Computed values

At the HSE06 hybrid DFT level, Ga3Al4N7 (space group R-3m) shows a calculated widest band gap in the vicinity of the Fermi level of 4.029 eV and a calculated HOMO-LUMO gap of 4.029 eV.
At the rVV10 level, Hf4TeSe3H4I4 (space group R3m) shows a C44 of 8.82 GPa, a highest Gamma-point phonon wavenumber of the calculated cell of 1067 cm^-1, a mixing energy relative to HfTeHI and HfSeHI in the R3m structure of 2.480 meV/atom and a νH of 0.267.
According to DFT-LDA, a Sc3BC3(110) slab (space group P4/mmm) (d_slab = 4.7 Å) has an E_vac − EF of 3.96 eV.
According to HSE06 hybrid DFT, W substituting for Mo (site 1 of 2) in Mo2Ir3Co3 (space group P-6m2) (1 in 6) has an average DOS within approximately ±0.4 eV of the Fermi level of 0.382 states/eV per atom, a degree of spin polarisation around EF of -10.25 %, a M_tot per cell of 15.01 Bohr magnetons and a largest local magnetic moment (spin contribution) of 2.014 Bohr magnetons.
According to SG4, Ba3Ca (space group P4/mmm) has an average DOS within approximately ±0.4 eV of the Fermi level of 1.532 states/eV per atom.
At the DFT (PBEsol) level, Sc replacing Hf in Ti2Hf2MoC5 (space group R-3m) (site fraction 1/8) (remark: doubtful: the cell isn't fully relaxed) shows an average DOS within approximately ±0.4 eV of the Fermi level of 0.239 states/eV per atom.
At the MACE-MPA-0 (machine-learned potential) level, HfMnIrRh (space group F-43m) shows a G_Hill of 49.52 GPa, a Young's modulus E in the Hill approximation of 137.6 GPa, a C11 of 226.9 GPa, a C12 of 197.2 GPa, a C44 of 104.2 GPa and a νH of 0.389.
At the OFR2 level, Ca4Ga8SnGe3 (space group I4/mmm) (remark: doubtful: it includes the strain energy of another functional's geometry) shows a formation energy of -0.27 eV atom⁻¹.
According to PET-OMat-S (machine-learned potential), a nanosheet of ordered HfS1.5Se0.5 (space group P2_1/m) (1 layer thick) (remark: doubtful: it includes the strain energy of another functional's geometry) has a formation energy of -1.53 eV atom⁻¹.
At the r²SCAN+D4+SOC level, a LiSrP(11-20) slab (space group P-6m2) (d_slab = 8.5 Å) shows an ionization potential (IP) of 2.93 eV.
At the r2SCAN meta-GGA level, a neutral vacant Cr site in W3Cr2N5 (space group P-6m2) (40-site supercell) (remark: doubtful) shows a largest local magnetic moment (spin contribution) of 2.269 Bohr magnetons.
According to r²SCAN+SOC, the (010) surface of La3Ga2Ge4 (space group C2/m) (8.5 Å film) has an E_vac − EF of 3.73 eV.
At the DFT-LDA level, a TiNiAg(110) slab (space group I4mm) (d_slab = 11.2 Å) shows an average DOS within approximately ±0.2 eV of the Fermi level of 0.648 states/eV per atom.
At the PBEsol+DMFT level, Nb3Fe (space group P4/mmm) shows a largest paramagnetic-state d-shell local moment at long times of 0.499 Bohr magnetons, a largest instantaneous d-shell moment m_inst of 1.873 Bohr magnetons and a quasiparticle mass enhancement 1/Z of 1.428.
According to r²SCAN+SOC, a Ta3W4Mo(110) slab (space group P4/mmm) (d_slab = 4.5 Å) (remark: doubtful: it includes the strain energy of another functional's geometry) has an E_surf of 3.21 J/m2.
At the BEEF-vdW level, a RhPt2Zn3(110) slab (space group P4/mmm) (d_slab = 10.7 Å) shows an E_vac − EF of 5.10 eV.